{"compound": "antipolar Pbca-HfO2 with 6.25% of the host cations replaced by yttrium and 6.25% by tantalum", "system": "clamped to the polar phase's (001) plane at +2% biaxial strain, in its own lowest orientation, one quasi-random Hf28Y2Ta2O64 cell", "method": "HSE06 on r2SCAN+rVV10 geometries", "remark": "not checked against measurements", "energy relative to the polar Pca21 film [meV per formula unit]": -12.0}
{"compound": "t-HfO2:Sc (P42/nmc) with 6.25% Sc on the cation sublattice and 1.56% charge-compensating V_O on the O sublattice", "system": "clamped to the polar phase's (111) plane at -3% biaxial strain, in its own lowest orientation, one quasi-random Hf30Sc2O63 cell", "method": "LDA", "remark": "the same calculation in r2SCAN+rVV10 missed its lab check; the tetragonal cell is distorted, and is tetragonal only on average", "energy relative to the polar Pca21 film [meV per formula unit]": -31.7}
{"compound": "HfO2 in the monoclinic P21/c structure with 3.12% O-site vacancies, uncompensated", "system": "clamped to the polar phase's (001) plane at -2% biaxial strain, in its own lowest orientation, Hf32O62 cell", "method": "LDA", "remark": "not checked against measurements", "energy relative to the polar Pca21 film [meV per formula unit]": -34.1}
{"compound": "Y-doped antipolar orthorhombic Pbca ZrO2 with 12.5% Y on the cation sites and 3.12% charge-compensating O vacancies on the O sites", "system": "clamped to the polar phase's (001) plane at +2% biaxial strain, in its own lowest orientation, one quasi-random Zr28Y4O62 cell", "method": "r2SCAN+rVV10", "remark": "not checked against measurements; a more distorted form of the stress-free polar phase is lower", "energy relative to the polar Pca21 film [meV per formula unit]": -30.4}
{"compound": "Gd-doped antipolar orthorhombic Pbca Hf0.5Zr0.5O2 with 12.5% Gd on the cation sites and 3.12% charge-compensating O vacancies on the O sites", "system": "clamped to the polar phase's (001) plane at -2% biaxial strain, in its own lowest orientation, one quasi-random Hf14Zr14Gd4O62 cell", "method": "PBEsol", "remark": "not checked against measurements", "energy relative to the polar Pca21 film [meV per formula unit]": -28.9}
{"compound": "Ga-doped antipolar orthorhombic Pbca ZrO2 with 6.25% Ga on the cation sites and 1.56% charge-compensating O vacancies on the O sites", "system": "clamped to the polar phase's (111) plane at +3% biaxial strain, in its own lowest orientation, one quasi-random Zr30Ga2O63 cell", "method": "r2SCAN+rVV10", "remark": "not checked against measurements; the polar phase is strongly distorted", "energy relative to the polar Pca21 film [meV per formula unit]": 25.5}
{"compound": "polar orthorhombic (Pca21) Hf0.5Zr0.5O2 with Zn on 3.12% of the cation sites and compensating vacancies on 1.56% of the O sites", "system": "clamped to the polar phase's (111) plane at -2% biaxial strain, in its own lowest orientation, one quasi-random Zr16Hf15ZnO63 cell", "method": "r2SCAN+rVV10", "remark": "not checked against measurements", "energy relative to the polar Pca21 film [meV per formula unit]": 0.0}
{"compound": "polar orthorhombic ZrO2 (space group 29) with a cation-site Ce fraction of 6.25%", "system": "clamped to the polar phase's (001) plane at +2% biaxial strain, in its own lowest orientation, one quasi-random Zr30Ce2O64 cell", "method": "HSE06 on r2SCAN+rVV10 geometries", "remark": "not checked against measurements", "energy relative to the polar Pca21 film [meV per formula unit]": -12.4}
{"compound": "Lu-doped antipolar orthorhombic Pbca HfO2 with 6.25% Lu on the cation sites and 1.56% charge-compensating O vacancies on the O sites", "system": "clamped to the polar phase's (001) plane at 0% biaxial strain, in its own lowest orientation, one quasi-random Hf30Lu2O63 cell", "method": "HSE06 on r2SCAN+rVV10 geometries", "remark": "not checked against measurements", "energy relative to the polar Pca21 film [meV per formula unit]": -10.0}
{"compound": "ZrO2, orthorhombic Pbca, antipolar, V_O site fraction 3.12%, uncompensated", "system": "clamped to the polar phase's (111) plane at +2% biaxial strain, in its own lowest orientation, Zr32O62 cell", "method": "r2SCAN+rVV10", "remark": "not checked against measurements", "energy relative to the polar Pca21 film [meV per formula unit]": -3.6}
{"compound": "La-doped antipolar orthorhombic Pbca ZrO2 with 6.25% La on the cation sites and 1.56% charge-compensating O vacancies on the O sites", "system": "clamped to the polar phase's (111) plane at -2% biaxial strain, in its own lowest orientation, one quasi-random Zr30La2O63 cell", "method": "r²SCAN", "remark": "not checked against measurements", "energy relative to the polar Pca21 film [meV per formula unit]": 0.9}
{"compound": "P21/c monoclinic phase of HfO2 with Gd dopants at 6.25% of cation sites and charge-neutralizing O vacancies at 1.56% of sites", "system": "clamped to the polar phase's (001) plane at +2% biaxial strain, in its own lowest orientation, one quasi-random Hf30Gd2O63 cell", "method": "LDA", "remark": "not checked against measurements", "energy relative to the polar Pca21 film [meV per formula unit]": -67.6}
{"compound": "t-HfO2:Sc (P42/nmc) with 12.5% Sc on the cation sublattice and 3.12% charge-compensating V_O on the O sublattice", "system": "clamped to the polar phase's (001) plane at -2% biaxial strain, in its own lowest orientation, one quasi-random Hf28Sc4O62 cell", "method": "r²SCAN", "remark": "the same calculation in r2SCAN+rVV10 missed its lab check", "energy relative to the polar Pca21 film [meV per formula unit]": 5.0}
{"compound": "monoclinic (P21/c) Hf0.5Zr0.5O2 with N on 3.12% of the anion sites and compensating vacancies on 1.56% of the O sites", "system": "clamped to the polar phase's (001) plane at -2% biaxial strain, in its own lowest orientation, one quasi-random Hf16Zr16O61N2 cell", "method": "r²SCAN", "remark": "not checked against measurements", "energy relative to the polar Pca21 film [meV per formula unit]": -52.6}
{"compound": "Nd-doped antipolar orthorhombic Pbca HfO2 with 6.25% Nd on the cation sites and 1.56% charge-compensating O vacancies on the O sites", "system": "clamped to the polar phase's (001) plane at -2% biaxial strain, in its own lowest orientation, one quasi-random Hf30Nd2O63 cell", "method": "r2SCAN+rVV10", "remark": "not checked against measurements", "energy relative to the polar Pca21 film [meV per formula unit]": -42.0}
{"compound": "polar orthorhombic (Pca21) ZrO2 with Mg on 6.25% of the cation sites and compensating vacancies on 3.12% of the O sites", "system": "clamped to the polar phase's (001) plane at +2% biaxial strain, in its own lowest orientation, one quasi-random Zr30Mg2O62 cell", "method": "r2SCAN+rVV10", "remark": "not checked against measurements", "energy relative to the polar Pca21 film [meV per formula unit]": -15.1}